Calculated properties

| Crystal | Case | Theory | Remark | Result |
|---|---|---|---|---|
| B(OH)3 + H3PO4 = B(H2PO4)(OH)2(H2O) (aqueous) | ligand, in any protonation state: phosphate | PBE0-D3(BJ)/SMD//B3LYP-D4 with 12 explicit outer waters | not checked against measurements, and ωB97M-V/SMD's mean absolute error on binding constants is 1.8 log units | decadic logarithm of Keq at 25 °C -3.3 |
| RuO(O2)(OH)2(H2O) + H2O2 = RuO(HO2)(O2)(OH)(H2O)2 (aqueous) | ligand, in any protonation state: peroxide | r²SCAN-D4/SMD//B3LYP-D4 with 12 explicit outer waters | not checked against measurements, and ωB97M-V/SMD's mean absolute error on binding constants is 1.8 log units; a ligand is largely a radical, so the oxidation state is only formal | decadic logarithm of Keq at 25 °C 3.4 |
| aqueous equilibrium [MoO3(C2H3O2)]⁻ + C2H4O2 ⇌ [MoO3(C2H3O2)(C2H4O2)]⁻ | ligand, in any protonation state: acetate | ωB97M-V/C-PCM//B3LYP-D4 with no outer waters | not checked against measurements, and ωB97M-V/SMD's mean absolute error on binding constants is 8.1 log units | decadic logarithm of Keq at 25 °C 0.3 |
| the aqueous equilibrium [TaO(OH)3(H2O)2] + C4H4O4 ⇌ [Ta(C4H2O4)(OH)3(H2O)] + 2 H2O | ligand, in any protonation state: maleate | ωB97M-V/SMD//B3LYP-D4 with 12 explicit outer waters | not checked against measurements, and ωB97M-V/SMD's mean absolute error on binding constants is 1.8 log units | decadic logarithm of Keq at 25 °C 3.2; standard reaction Gibbs energy at 25 °C -18.0 kJ/mol |
| aqueous-phase ligand exchange between [WO2(OH)2(H2O)2] and H2O2 yielding [WO(O2)(OH)2(H2O)2] + H2O | ligand, in any protonation state: peroxide | DLPNO-CCSD(T)/CBS//B3LYP-D4 plus ωB97M-V/SMD solvation with no outer waters | not checked against measurements, and ωB97M-V/SMD's mean absolute error on binding constants is 8.1 log units | decadic logarithm of Keq at 25 °C 2.7 |
| aqueous equilibrium [GeF3(OH)2]⁻ + HF ⇌ [GeF4(OH)(H2O)]⁻ | - | ωB97M-V/SMD//B3LYP-D4 with no outer waters | not checked against measurements, and ωB97M-V/SMD's mean absolute error on binding constants is 8.1 log units | decadic logarithm of Keq at 25 °C 3.9; standard reaction Gibbs energy at 25 °C -22.1 kJ/mol |
| [TaO(OH)3(H2O)2](aq) + C3H4O4 ⇌ [Ta(C3H2O4)(OH)3(H2O)](aq) + 2 H2O | ligand, in any protonation state: malonate | DLPNO-CCSD(T)/CBS//B3LYP-D4 plus ωB97M-V/SMD solvation with no outer waters | not checked against measurements, and ωB97M-V/SMD's mean absolute error on binding constants is 8.1 log units | decadic logarithm of Keq at 25 °C 5.3 |
| the aqueous equilibrium [MoO3(OH)]⁻ + C2H5NO2 ⇌ [MoO3(C2H4NO2)]⁻ + H2O | ligand, in any protonation state: acetohydroxamate | DLPNO-CCSD(T)/CBS//B3LYP-D4 plus ωB97M-V/SMD solvation with no outer waters | not checked against measurements, and ωB97M-V/SMD's mean absolute error on binding constants is 8.1 log units | decadic logarithm of Keq at 25 °C 4.6 |
| the aqueous equilibrium [WO3(OH)]⁻ + HF + H2O ⇌ [WO2F(OH)2(H2O)]⁻ | - | ωB97M-V/SMD//B3LYP-D4 with 12 explicit outer waters plus a DLPNO-CCSD(T) correction found without them | not checked against measurements, and ωB97M-V/SMD's mean absolute error on binding constants is 1.8 log units | decadic logarithm of Keq at 25 °C 4.1 |
| [TaF(OH)5]⁻ + HF = [TaF2(OH)4]⁻ + H2O (aqueous) | - | LC-ωPBE-D3(BJ)/SMD//B3LYP-D4 with no outer waters | not checked against measurements, and ωB97M-V/SMD's mean absolute error on binding constants is 8.1 log units | decadic logarithm of Keq at 25 °C 10.9 |
| aqueous equilibrium [TaO(OH)4(H2O)]⁻ + C2H5NO2 ⇌ [TaO(C2H4NO2)(OH)3]⁻ + 2 H2O | ligand, in any protonation state: glycinate | ωB97M-V/SMD//B3LYP-D4 with 12 explicit outer waters | not checked against measurements, and ωB97M-V/SMD's mean absolute error on binding constants is 1.8 log units | decadic logarithm of Keq at 25 °C 3.8; standard reaction Gibbs energy at 25 °C -21.6 kJ/mol |
| [Ti(OH)4(H2O)2](aq) + C6H9N3O2 ⇌ [Ti(C6H8N3O2)(OH)3](aq) + 3 H2O | ligand, in any protonation state: L-histidinate | r²SCAN-D4/SMD//B3LYP-D4 with 12 explicit outer waters | not checked against measurements, and ωB97M-V/SMD's mean absolute error on binding constants is 1.8 log units | decadic logarithm of Keq at 25 °C 6.8 |
| the aqueous equilibrium [SbCl(OH)3]⁻ + Cl⁻ + H⁺ ⇌ [SbCl2(OH)2]⁻ + H2O | - | ωB97M-V/SMD//B3LYP-D4 with 12 explicit outer waters | not checked against measurements, and ωB97M-V/SMD's mean absolute error on binding constants is 1.8 log units | decadic logarithm of Keq at 25 °C 1.9; standard reaction Gibbs energy at 25 °C -10.7 kJ/mol |
| aqueous complexation reaction [TiO(OH)4]²⁻ + C6H6O2 = [TiO(C6H4O2)(OH)2]²⁻ + 2 H2O | ligand, in any protonation state: catecholate | r²SCAN-D4/SMD//B3LYP-D4 with no outer waters | not checked against measurements, and ωB97M-V/SMD's mean absolute error on binding constants is 8.1 log units | decadic logarithm of Keq at 25 °C 13.5 |
| aqueous-phase ligand exchange between [Ge(OH)4] and C2H4O3 yielding [Ge(C2H2O3)(OH)2(H2O)] + H2O | ligand, in any protonation state: glycolate | PBE0-D3(BJ)/SMD//B3LYP-D4 with no outer waters | not checked against measurements, and ωB97M-V/SMD's mean absolute error on binding constants is 8.1 log units | decadic logarithm of Keq at 25 °C -1.3 |
| [TiOCl3(OH)]2- + Cl- + H+ = [TiOCl4]2- + H2O (aqueous) | - | ωB97M-V/C-PCM//B3LYP-D4 with no outer waters and a literature proton hydration energy | not checked against measurements, and ωB97M-V/SMD's mean absolute error on binding constants is 8.1 log units | decadic logarithm of Keq at 25 °C 4.7 |